{"formula": "one H2 molecule on free-standing monolayer h-BN with a four-atom hole (one N and its three neighbours) whose 6 rim atoms each carry one H", "xc": "HSE06-D3(BJ) on r²SCAN+rVV10 geometries", "remark": "r2SCAN+rVV10 missed its lab check on the few such cases measured", "adsorption energy at the physisorption minimum (negative for binding) [eV]": -0.086}
{"formula": "a-InGaZnO (In:Ga:Zn = 4:2:3)", "case": "O atom (bonded to 2 In, 1 Ga and 1 Zn; 3.50 Å from the defect) at an O vacancy holding one H (charge -1; as H on metal; the missing O was bonded to 1 In, 1 Ga and 1 Zn; nearest metals Zn at 1.8 Å, In at 1.8 Å, In at 2.8 Å, In at 2.9 Å and Ga at 3.1 Å)", "xc": "r2SCAN meta-GGA", "remark": "not checked against measurements; a learned potential made the glass; metals trap two of the electrons, and in HSE06 such forms are almost never as stable as charge +1; without the cell's charged background, about 0.2 eV higher per unit of positive charge; with the core hole its sign may differ", "initial-state oxygen 1s core-electron binding energy minus its mean value in the film without defects [eV]": -0.14, "O 1s binding energy shift in the initial-state approximation, relative to the same atom without the defect [eV]": -0.06}
{"formula": "InF3(01-12)", "case": "ligand transfer F* + Hhfac → hfac* + HF, which hands hfac to a top In atom (originally bonded to 6 F), 1.17 nm² cell", "xc": "RPBE//r²SCAN+rVV10", "remark": "not checked against measurements", "reactant adsorption energy before reaction (negative means binding) [eV]": 0.13, "reaction energy from the separated reactants to the adsorbed products, before desorption [eV]": 0.67, "ΔE (separated reactants → separated products, most stable surface structure found) [eV]": 0.58}
{"formula": "gaseous AlEtCl2⁻", "case": "doublet, anion of: dichloro(ethyl)aluminium", "xc": "ωB97X-D3(BJ)", "Al–C interatomic distance (central atom to ligand) [Å]": 1.998, "Al–Cl interatomic distance (central atom to ligand) [Å]": 2.219, "angle C-Al-Cl [deg]": 107, "Cl–Al–Cl angle [deg]": 107}
{"formula": "H3PO4-mediated hydrolytic B-O cleavage of BF2-OSi(OH)3 (a cluster representing borosilicate glass) in water", "case": "3 further explicit waters, etchant at 1 mol/L, associative path", "xc": "ωB97M-V/SMD//B3LYP-D4", "remark": "this method missed its lab check", "Gibbs free energy of activation ΔG‡ at 25 °C for the greatest climb from the reactants or any previously reached minimum (whether or not on the path) [kJ/mol]": 38.4, "decadic logarithm of the Eyring–Polanyi rate per bond in s⁻¹ at 25 °C with etchant at 1 mol dm⁻³": 6.1}
{"formula": "α-quartz silica", "case": "Na in an interstitial position (Na_i), net spin 1 μB at charge 0 and 0 μB at charge -1, in a metastable form at charge -1", "xc": "HISS", "remark": "one charge is never the lowest (negative U); such values missed their lab check", "E_opt (vertical), electron photoionization to the conduction band from charge -1 [eV]": 5.29, "Eem for hole capture at q = -1 (vertical, if radiative) [eV]": 3.68}
{"formula": "WOI3(ads) → WI3(ads) + O(ads) on Si-terminated tetragonal WSi2(112)", "xc": "RPBE//rev-vdW-DF2", "remark": "the surface itself rearranges; the saddle has no imaginary mode on a rigid slab", "forward activation barrier from the adsorbed reactant [eV]": 0.15}
{"formula": "gas-phase dissociation GaMe3(CO) → GaMe2(CO) + CH3", "xc": "r²SCAN-D4//ωB97X-D3(BJ)", "remark": "not checked against measurements", "bond dissociation energy (BDE) at 0 K [eV]": 2.49}
{"formula": "IM2 (aqueous Si–O cleavage by OH⁻, SiF3-OSi(OH)3 cluster model of SiO2)", "case": "3 further explicit waters, etchant at 1 mol/L, associative path; at this point: adduct", "xc": "ωB97M-V/SMD//B3LYP-D4", "WBI(Si–O_leaving)": 0.56, "IAO charge on the central Si atom [e]": 1.94, "charge of the departing O atom in the intrinsic atomic orbital basis [e]": -1.05}
{"formula": "fluorinated anatase TiO2(101), with 5.2 terminal F and 5.2 bridging F per nm²", "xc": "HSE06 ΔSCF on r²SCAN+rVV10 geometries", "remark": "its lab check passed, but had no case like this", "EB(O 1s) (interior site ~8 Å deep, E_vac = 0, calibrated to one experimental line) [eV]": 537.54}
{"formula": "H atom loss from gaseous BH2(OH) to form BH(OH)", "xc": "ωB97M-V//ωB97X-D3(BJ)", "remark": "not checked against measurements", "bond dissociation energy (BDE) at 0 K [eV]": 4.46}
{"formula": "amorphous In2O3 with one O atom replaced by N", "case": "at an O site originally bonded to In at 2.02 Å, In at 2.10 Å, In at 2.16 Å", "xc": "r2SCAN meta-GGA", "remark": "a learned potential made the glass; not checked against measurements, and a related check on crystals missed; one site in one model; in a larger cell the conduction band may take its electrons", "energy of reaction of ½N2 with the oxygen vacancy of charge 0 to give a filled site of charge -1 (Fermi level at the bottom of the conduction band, negative if energetically favourable) [eV]": 1.57, "energy of reaction of ½N2 with the oxygen vacancy of charge +2 to give a filled site of charge -1 (Fermi level at the bottom of the conduction band, negative if energetically favourable) [eV]": 2.76}
{"formula": "α-alumina", "sg": "R-3c", "case": "Al vacancy defect (VAl), charge 0, spin 3/2, about C3 symmetry", "xc": "DD-PBE0 on HSE06 geometries", "remark": "the ground state is unsure", "spin population summed over all Al atoms [electrons]": -0.04, "spin population summed over all O atoms [electrons]": 3.04}
{"formula": "bare TiN(100) slab", "case": "Mo(C6H6)2 adsorbed, 1.16 nm² cell, gas at 10 Pa", "xc": "transition-state theory on optB88-vdW//r²SCAN+rVV10", "remark": "not checked against measurements; a structure isn't fully relaxed", "lg θeq for molecular adsorption at 250 °C, with no reactions considered": -4.4}
{"formula": "two-atom system of uncharged Mo and Rh in free space", "case": "lowest electronic state found, relative to the separate atoms", "xc": "scalar-relativistic r²SCAN", "remark": "not checked against measurements", "pair interaction energy at an interatomic distance of 0.7 Å [eV]": 916.8, "pair interaction energy at an interatomic distance of 0.8 Å [eV]": 535.2, "pair interaction energy at an interatomic distance of 0.9 Å [eV]": 312.2, "pair interaction energy at an interatomic distance of 1 Å [eV]": 185.3, "pair interaction energy at an interatomic distance of 1.1 Å [eV]": 110.9, "pair interaction energy at an interatomic distance of 1.2 Å [eV]": 66.01}
{"formula": "(001)-oriented silicon strained −1.5% in plane, with its 2×1 surface capped by hydrogen", "case": "neutral Sb atom on Si's site, 2.29 nm² cell", "xc": "HSE06-D3(BJ)//r²SCAN+rVV10", "remark": "its k-points omit Γ, so the gap may be too wide", "computed gap of the thin slab with its surface states (with Sb in the top atomic layer, without that site's H) [eV]": 1.71, "highest occupied level of the slab (with Sb in the top atomic layer, without that site's H, relative to vacuum) [eV]": -5.25, "lowest unoccupied level of the slab (with Sb in the top atomic layer, without that site's H, relative to vacuum) [eV]": -3.54}
{"formula": "thermal ALD of Mo3Si on Si-terminated Mo3Si(110) from MoOCl4, then SiH4", "case": "doses: 10 Pa for 2 s then 100 Pa for 10 s, with 5 s purges", "xc": "a mean-field microkinetic model on rev-vdW-DF2 (worse than guessing on published processes)", "remark": "this model missed its lab check; some by-products' volatility is assumed; saturation is unsure, as dense layers rebuild the surface; by-products leave only because the model's crowding weakens their binding; self-limited growth, off the film's composition; the amount may depend on the film's assumed reach", "net number of Mo atoms deposited per unit area per cycle at 300 °C [atoms/nm²]": 2.1, "net number of Si atoms deposited per unit area per cycle at 300 °C [atoms/nm²]": 4.3, "net number of Mo atoms deposited per unit area per cycle at 400 °C [atoms/nm²]": 2.0, "net number of Si atoms deposited per unit area per cycle at 400 °C [atoms/nm²]": 4.1}
{"formula": "amorphous In-Ga-O with In:Ga = 1:5", "case": "Ga atom (bonded to 5 O; 3.91 Å from the defect) at an O vacancy holding one H (charge +1; as H on metal; the missing O was bonded to 3 Ga; nearest metals Ga at 1.8 Å, Ga at 1.8 Å, Ga at 2.2 Å, Ga at 3.5 Å and Ga at 3.9 Å)", "xc": "r2SCAN meta-GGA", "remark": "not checked against measurements; a learned potential made the glass; without the cell's charged background, about 0.2 eV higher per unit of positive charge; with the core hole its sign may differ", "initial-state gallium 1s core-electron binding energy minus its mean value in the film without defects [eV]": -0.03, "Ga 1s binding energy shift in the initial-state approximation, relative to the same atom without the defect [eV]": 0.11}
{"formula": "perovskite SrHfO3 with 1 Sc for Hf and 1 interstitial H in 8 formula units", "case": "lowest arrangement found, stress-free, space group P1", "xc": "HSE06 on r²SCAN+rVV10 geometries", "remark": "not checked against measurements", "computed VBM–CBM gap [eV]": 5.82}
{"formula": "t-KNbO3(001) (space group P4mm) between TiC(001) electrodes in short circuit", "case": "16 cation planes thick, ending in NbO2 below and KO above, rock-salt TiC strained to fit the film, abrupt single-domain model, polarized toward the top interface", "xc": "r²SCAN+rVV10", "remark": "not checked against measurements", "mean out-of-plane polar shift between the cation and anion sublattices in the bulk [Å]": 0.14}
{"formula": "two-atom system of uncharged Li and C in free space", "case": "lowest electronic state found, relative to the separate atoms", "xc": "scalar-relativistic ωB97M-V", "remark": "not checked against measurements", "pair interaction energy at an interatomic distance of 0.25 Å [eV]": 341.9, "pair interaction energy at an interatomic distance of 0.3 Å [eV]": 230.7, "pair interaction energy at an interatomic distance of 0.35 Å [eV]": 159.8, "pair interaction energy at an interatomic distance of 0.4 Å [eV]": 113.2, "pair interaction energy at an interatomic distance of 0.45 Å [eV]": 82.13, "pair interaction energy at an interatomic distance of 0.5 Å [eV]": 60.95}
{"formula": "a-InGaZnO (In:Ga:Zn = 2:2:1)", "case": "O atom (bonded to 2 In, 1 Ga and 1 Zn; 2.80 Å from the defect) at interstitial H (charge -1; as a hydroxyl; nearest metals Zn at 2.5 Å, Ga at 2.5 Å, In at 2.8 Å, Zn at 2.8 Å and In at 3.0 Å)", "xc": "r2SCAN meta-GGA", "remark": "such values missed their lab check; a learned potential made the glass; metals trap two of the electrons, and in HSE06 such forms are almost never as stable as charge +1", "C_Q(¹⁷O) [MHz]": 2.80, "asymmetry parameter of the nuclear quadrupole interaction": 0.69}
{"formula": "beta-gallium oxide", "sg": "C2/m", "case": "C in an interstitial position (C_i), charge +2, C1 symmetry, local vibrational mode: the highest of 3, mainly a stretch of O-C", "xc": "HSE06 at r²SCAN's lattice", "remark": "its lab check passed, but had no case like this", "ν_harm [cm⁻¹]": 1520}
{"formula": "gas-phase dissociation Mo(NtBu)H2 → MoH2 + NtBu", "xc": "ωB97M-V//ωB97X-D3(BJ)", "remark": "not checked against measurements; unsure, as CCSD(T) disagrees", "bond dissociation energy (BDE) at 0 K [eV]": 4.38}
{"formula": "amorphous InGaZnO4 of low density (5.53 g/cm³)", "case": "In atom (bonded to 4 O; to 5 O without the defect; 2.49 Å from the defect) at an O vacancy (charge 0; the missing O was bonded to 4 In; nearest metals In at 2.0 Å, In at 2.1 Å, In at 2.5 Å, In at 2.5 Å and Ga at 3.5 Å)", "xc": "r2SCAN meta-GGA", "remark": "such values missed their lab check, which had only other elements; a learned potential made the glass", "C_Q(¹¹⁵In) [MHz]": 283, "asymmetry parameter of the nuclear quadrupole interaction": 0.23}
{"formula": "gaseous TiCl3(NEt2)", "case": "name: trichloro(diethylamido)titanium", "xc": "ωB97X-D3(BJ)", "largest angle subtended at Ti by Cl and N [deg]": 108}
{"formula": "TiO2 (anatase, 8 f.u.) with Ti partially replaced by 1 Mg and 1 W", "case": "lowest arrangement found, stress-free, space group P-42m, the ideal anatase cell's axes a ≤ b, single domain at 0 K and fixed strain", "xc": "DFT-LDA", "remark": "the same calculation in r2SCAN+rVV10 missed its lab check", "avg. static dielectric constant κ": 36.3, "static k-value in the a direction": 43.3, "static permittivity in the b direction": 43.3, "c-axis static dielectric constant": 22.1}
{"formula": "Ni4SiY", "sg": "Cmmm", "case": "(010) top surface, current in that plane and perpendicular to [001], single crystal with fully diffuse surfaces, with the a axis shorter than b", "xc": "r²SCAN + a Boltzmann size-effect model", "remark": "not checked against measurements; its bulk resistivity comes from a calculation that missed its lab check", "resistivity of a 5 nm wide square wire at 295 K [μΩ·cm]": 55.3, "resistivity of a 10 nm wide square wire at 295 K [μΩ·cm]": 36.8, "resistivity of a 20 nm wide square wire at 295 K [μΩ·cm]": 27.5}
{"formula": "F2 on Ta-ended bare θ-TaN(0001)", "case": "coverage 1.12 per nm², reacted: split into 2 × F (on Ta), 1 F-F bond opened", "xc": "RPBE", "remark": "the surface is metastable, as it has a lower form", "length of the shortest adsorbate-to-surface F-Ta bond [Å]": 2.22}
{"formula": "combined attack of HF and H3O⁺ on a Si(OSiH3)2F-OSiH3 cluster representing SiO2 with Si–O bond rupture in aqueous medium", "case": "3 further explicit waters, etchant at 1 mol/L, its parts already together, associative path", "xc": "PBE0-D3(BJ)/SMD//B3LYP-D4", "remark": "this method missed its lab check", "ΔG‡(25 °C, largest rise from reactants or any earlier minimum) [kJ/mol]": 71.8, "log10 of the reaction rate per bond in 1/s from the Eyring equation at 25 °C with the preassociated etchant complex at 1 M": 0.2}
{"formula": "bare Ru(0001)", "case": "reaction HfCl4 → HfCl4* (between the inhibitors) at a full inhibitor layer of butanal (bound by butanal → C4H7O* + ½ H2; 3.8 per nm²), 1.57 nm² cell, gas at 10 Pa", "xc": "transition-state theory on r²SCAN+rVV10", "remark": "not checked against measurements; from a constrained structure, not a true saddle; the inhibitors move aside, over an unknown barrier; the top may be a constrained point on the way into the layer; with estimated vibrations", "log10 of the net turnover frequency in s⁻¹ at 150 °C, neglecting competing reactions": 1.5, "log10 of the net turnover frequency in s⁻¹ at 250 °C, neglecting competing reactions": 1.1, "log10 of the net turnover frequency in s⁻¹ at 350 °C, neglecting competing reactions": 0.9}
{"formula": "gaseous NbBr5", "case": "10 Pa in 100 Pa of N2", "xc": "unimolecular rate theory on r²SCAN-D4//PBE0-D3(BJ)", "remark": "the same calculation in ωB97M-V missed its lab check on main-group rates", "log10(k_max / s⁻¹) for total one-step unimolecular decomposition at 100 °C, with k_max an upper bound": -14.9, "log10(k_max / s⁻¹) for total one-step unimolecular decomposition at 200 °C, with k_max an upper bound": -8.3, "log10(k_max / s⁻¹) for total one-step unimolecular decomposition at 300 °C, with k_max an upper bound": -4.1, "log10(k_max / s⁻¹) for total one-step unimolecular decomposition at 400 °C, with k_max an upper bound": -1.5, "lower-limit temperature for total one-step unimolecular decomposition at 0.01 s⁻¹ [°C]": 375}